Calculated properties

rev-vdW-DF2 predicts that OH* on O-precovered Rh(111), 7.9 O nm⁻² (cell cross-section 1.01 nm^2) (remark: the layer rearranges into a higher form than its reference, and a lower one may exist; the search may have missed a lower arrangement of the layer) has a Bader charge on the adsorbate (net) of -0.35 e, a work-function difference between the surface with and without the adsorbate of -0.24 eV and a highest harmonic wavenumber of the adsorbate of 3538 1/cm.
r2SCAN + Kubo-Greenwood on PBEsol geometries predicts that Al lattice sites left vacant at random in Al3Zr [I4/mmm] (D023 phase, concentration of 4% on the Al sublattice, or 2.9 per 100 total lattice sites, no thermal vibrations, isotropic average) (remark: not checked against measurements) has a residual resistivity ρ_0 of 56.3 μΩ cm and a residual resistivity per unit defect concentration of 20 μΩ cm per % of sites.
r2SCAN+rVV10 gives the reaction O-Hf(C5H5)(NMe2)2* + O → O-Hf(C5H5)(NMe2)(NMeCH2)* + OH (hydrogen abstraction by a radical; following O-H* + HfCp(NMe2)3 → O-Hf(C5H5)(NMe2)2* + HNMe2; the grafted Hf is bonded to one O of the surface) on hydroxylated α-cristobalite SiO2(101) with 4.9 single silanols per nm² (periodic surface cell, 1.63 nm²) a zero-point correction to ΔE_rxn, from the separated reactants to the separated products of -0.15 eV.
transition-state theory on r2SCAN+rVV10 gives one Cl2 molecule in hydrogen-free silicon oxycarbide glass with 9 atomic percent carbon (simulated as Si42C10O64) (single-cell bottleneck in a ring containing 12 silicon, 2 carbon and 10 oxygen atoms, center-to-nearest-atom distance 2.88 Å in the pristine glass, closest approach 2.93 Å between Cl and O) (remark: not checked against measurements; the glass is a bond-switching model; for the intact gas, which may also react with the glass; the top is approximate, as no saddle converged; uncertain by an order of magnitude or more; a real film may be far more permeable) a log10 of that cell's dilute-gas permeability in mol/(m s Pa) at 200 °C of -13.9, a log10 of that cell's dilute-gas permeability in mol/(m s Pa) at 400 °C of -14.3 and a log10 of that cell's dilute-gas permeability in mol/(m s Pa) at 900 °C of -14.5.